Calculated properties

Compound  Symmetry  System  Functional  Remark  Result
bare Mo(110)  -  reaction Ru(dmbd)(CO)3 → Ru(dmbd)(CO)2* + CO* (Ru(dmbd)(CO)3 = tricarbonyl(2,3-dimethylbutadiene)ruthenium), 1.12 nm² cell  optB88-vdW//r²SCAN+rVV10  r2SCAN+rVV10 missed its lab check on barriers; a lower path may exist  activation barrier relative to the adsorbed state 0.39 eV; E_TS relative to the separated reactants -4.44 eV
CH₂NH(ads) on NiSi₂(111) with Si termination  -  -  r²SCAN+rVV10//rev-vdW-DF2  the same calculation in rev-vdW-DF2 missed its lab check  adsorption energy (negative values indicate binding) -1.57 eV; ΔE_form with CH₄, NH₃ and H₂ gases as the energy reference 1.11 eV
ferroelectric orthorhombic HfO₂  -  Hf-site Si (SiHf), most stable geometry for each charge state  r2SCAN  not checked against measurements  acceptor ionization energy (0/-) 4.10 eV; ∂(ε(0/-1) − E_VBM)/∂P 37 meV/GPa; pressure coefficient of the (0/-1) transition level relative to the conduction band, as depth below the CBM -26 meV/GPa
clean Si(001)-(2×1) with one P substituted at the closest like top-layer site that is not bonded to the reaction site  -  reaction PH3(g) → PH2* + H* (dissociative adsorption) at the two atoms of one dimer (bare Si and bare Si), A = 2.36 nm² per surface cell  rev-vdW-DF2//r²SCAN+rVV10  r2SCAN+rVV10 missed its lab check on barriers; the adsorbed state is at another site  E_a from the adsorbed state 0.73 eV
gaseous WCl3  -  name: tungsten trichloride  ωB97M-V//ωB97X-D3(BJ)  not checked against measurements  vertical ionization potential 8.54 eV; vertical electron affinity EA_v 1.50 eV; adiabatic electron affinity 1.84 eV; vertical detachment energy (VDE) of the anion 2.60 eV
the gas-phase ion-pair formation e⁻ + Mn(CO)2 → Mn(CO)⁻ + CO⁺ + e⁻  -  -  CCSD(T)//ωB97X-D3(BJ)  not checked against measurements; some of this molecule's thresholds have a large triples correction; spin-contaminated  thermochemical reaction threshold ΔE(0 K) 14.06 eV
methylated a-SiO₂ representing SiOCH, with surface densities of 2.8 nm⁻² for Si-CH₃ and 1.4 nm⁻² for OH  -  tetrakis(dimethylamido)hafnium adsorbed on a full inhibitor layer of acetic acid (bound by AcOH + OH* → C2H3O2* + H2O; 0.7 per nm²), A = 1.45 nm² per cell  transition-state theory on ωB97M-V//r²SCAN+rVV10  not checked against measurements; one patch of a glass that a learned potential made; the slab may have a lower form; with estimated vibrations  molecular desorption activation energy from the local Arrhenius slope at 250 °C 0.78 eV; log10 of the molecular desorption rate constant in s⁻¹ at 150 °C 9.8; log10 of the molecular desorption rate constant in s⁻¹ at 250 °C 11.6; log10 of the molecular desorption rate constant in s⁻¹ at 350 °C 12.8
the reaction TaH(Cp)* → TaH* + (Cp)* on Si-terminated TaSi2(10-12)  -  -  harmonic transition-state theory on RPBE//rev-vdW-DF2  the surface itself rearranges  300 °C reverse rate constant per site at unit coverages, log10(k/s⁻¹) 9.3
polar orthorhombic HfO₂ (space group Pca2_1) with 6.25% of the cations replaced by Lu and 6.25% by Ta  -  stress-free boundary conditions, one quasirandom Hf₂₈Lu₂Ta₂O₆₄ simulation cell, whole-cell polarization switching that swaps polar and spacer layers  LDA  not checked against measurements; another path to the same state is lower  ferroelectric switching energy barrier 127.1 meV per formula unit
HCHO on fluorinated alpha-Al₂O₃(0001) with 15.3 bridge-bonded F per nm²  -  coverage 0.73 × 10¹⁴ cm⁻², molecular state  r²SCAN+rVV10  -  slab deformation energy 0.02 eV; adsorbate preparation energy 0.00 eV; adsorbate-slab interaction energy, excluding deformation energies -0.22 eV; dispersion component of the adsorption energy from the nonlocal correlation functional -0.11 eV; ΔZPE of adsorption 0.03 eV; top harmonic vibrational wavenumber of the adsorbate 2929 cm⁻¹
aqueous [VF₂(H₂O)₄]⁺ ion  -  S = 1 state in an octahedral environment  ωB97M-V/SMD//B3LYP-D4 with no outer waters  -  intrinsic atomic orbital partial charge on vanadium 1.54 e; mean IAO charge of the coordinated fluorine atoms -0.61 e; ⟨q_IAO⟩ of the H₂O ligands 0.17 e; maximum hydrogen IAO charge 0.446 e; N_α − N_β on V 1.94
peroxo species hosting self-trapped holes (charge state +2) in amorphous In-Ga-Zn-O (cation composition 1:2:1)  -  on atoms within a few Å of an O site at the top of the valence band, originally bonded to Ga at 1.92 Å, Zn at 1.92 Å, Zn at 1.95 Å, In at 2.41 Å  DD-PBE0  a learned potential made the glass; not checked against measurements, and a related check on crystals missed; one site in one model  E_c − ε(2+/0) 1.82 eV; ε(2+/0) − E_v 1.82 eV
amorphous In-Ga oxide (In:Ga = 1:5)  -  O atom (neighbours Ga at 1.82 Å (which has 4 O), Ga at 1.85 Å (4 O), In at 2.10 Å (4 O); 2.69 Å from the defect) at an O vacancy holding one H (charge 0; as H on metal; the missing O was bonded to 1 In and 2 Ga; nearest metals Ga at 1.8 Å, In at 2.1 Å, Ga at 2.7 Å, Ga at 3.5 Å and Ga at 3.6 Å)  HSE06 on r²SCAN geometries  not checked against measurements; a learned potential made the glass; it may ionize in a larger cell; this form is never the stable one in HSE06  ¹⁷O isotropic hyperfine coupling constant -140 MHz; smallest-magnitude ¹⁷O A-tensor principal component -130 MHz; oxygen-17 principal hyperfine parameter A of intermediate magnitude -130 MHz; largest-magnitude principal value of the ¹⁷O hyperfine tensor -159 MHz
clean Ru(0001) surface  -  reaction RuO4 → RuO3* + O* at a full inhibitor layer of acetic acid (bound by AcOH → C2H3O2* + ½ H2; 7.6 per nm²), less one molecule per cell,, at a gas pressure of 10 Pa, in a 1.57 nm² simulation cell  transition-state theory on optB88-vdW//r²SCAN+rVV10  not checked against measurements; its electronic state is in doubt; with estimated vibrations  Arrhenius activation energy of the surface reaction starting from the adsorbed state at 250 °C 0.77 eV; log10[k(250 °C)/s⁻¹] for the adsorbed precursor state reacting 5.7; log10(forward TOF / s⁻¹) at 250 °C, without the back reaction 4.2
W  Im-3m  slip along [001] on the (110) plane  PBEsol on r²SCAN geometries  not checked against measurements  γ_us (normal relaxation only) 3465 mJ/m²
Si(001)/SiO₂/Hf₀.₅Zr₀.₅O₂ stack  -  O atom (bonded to 3 Zr at 2.12 to 2.35 Å and 1 Hf at 2.19 Å; 4.0 Å into the amorphous Hf0.5Zr0.5O2 from the SiO2/Hf0.5Zr0.5O2 interface nearest the channel's upper face) in a stack  HSE06 ΔSCF  atoms' shifts narrowly missed their lab check; one small model of the interface; includes this model's interface dipole  O 1s core-electron binding-energy shift ΔE_b against the interior average of the amorphous SiO₂ on the top face of the channel -1.51 eV
β-Si3N4(0001) with 6.0 NH2 and 6.0 NH per nm²  -  band of the bend of NH bonded to two Si (mixed with the Si-N stretch of NH2 bonded to Si; the 3rd highest in wavenumber of 3 such; one mode per cell) at the reacting site after the step N-H* + SiMe2(NMe2)2 → N-SiMe2(NMe2)* + HNMe2, 1.5 nm² cell  r²SCAN+rVV10  not checked against measurements; the product may have lower forms  infrared intensity I_⊥ (per cell, field perpendicular to the surface plane) 2.3 km/mol
Hf₀.₅Zr₀.₅O₂ (T phase, P42/nmc symmetry)  -  no applied stress, one SQS realization with cell contents Hf₁₆Zr₁₆O₆₄  HSE06 on r²SCAN+rVV10 geometries  -  theoretical electronic band gap 6.0 eV
fragmentation of a free ZnS molecule into Zn⁺ + S⁻ by inelastic electron scattering  -  -  r²SCAN-D4//ωB97X-D3(BJ)  not checked against measurements  thermochemical reaction threshold ΔE(0 K) 8.83 eV
180° domain wall on (010) in ferroelectric orthorhombic Pca2_1 Hf₀.₅Zr₀.₅O₂ with Ta substituted for Hf at the wall  -  Pbca-like wall with tetragonal mode reversed and polar layers in registry, layered cation order along c, q = +1, defect at (0, 0, 0) in the nonpolar parent cell, one defect per 53 Å² of wall  HSE06 on r²SCAN+rVV10 geometries  not checked against measurements; uncorrected for its images' field, which can attract the wall  defect–domain-wall binding energy (positive = attractive) -0.006 eV; absolute value of the defect energy difference between the two domains 0.002 eV
gaseous MnI(CO)2  -  name: dicarbonyliodomanganese  PBE0-D3(BJ)//ωB97X-D3(BJ)  not checked against measurements; probably a little low, as the bonds to iodine come out too short  vertical electron affinity EA_v 1.44 eV; vertical detachment energy (VDE) of the anion 2.34 eV
aqueous [Au(C3H4N2)(H2O)3]³⁺  -  square planar, singlet, ligand bound by 1 ring N, protonated at ring N; ligand, in any protonation state: imidazole  B3LYP-D4/C-PCM with no outer waters  -  distance from the most positive H to its bonded O atom 0.982 Å; ZPVE 401.4 kJ mol⁻¹; coordination number of gold 4
the gas-phase ligand exchange Al(N(CH3)2)3 + Al(CH3)3 → Al(N(CH3)2)2(CH3) + Al(N(CH3)2)(CH3)2  -  -  ωB97X-D3(BJ)  -  distance between the Al and N atoms of the reacting bond in the first reactant 1.78 Å; Mayer bond order of the reacting Al-N bond in the first reactant 1.11; Hirshfeld charge of Al in the first reactant 0.58 e; Al–C interatomic distance for the bond undergoing reaction in the second reactant 1.96 Å; Al–C Mayer bond order in the second reactant (reacting bond) 1.05; Hirshfeld partial charge on the Al atom of the second reactant 0.59 e
one Ge solute atom at a substitutional site 4.0 Å under the FM Ni(111) surface  -  -  rev-vdW-DF2  this method missed its lab check on pure metals  substitution energy ΔE_sub (Ge source: solid Ge, Ni sink: bulk ferromagnetic Ni) -0.84 eV